Q: What does HSE06 give for the F interstitial (F_i) in monoclinic HfO2 (P21/c) (total spin moment of 2 μB in the +1 charge state and 1 μB in the 0 charge state, with a metastable structure in the +1 charge state) (remark: the same atoms are lower as another defect; the host itself traps this carrier about as well)?
A: The transition level ε(+1/0) measured from the VBM is 0.32 eV and the donor ionization energy (+1/0) is 5.40 eV.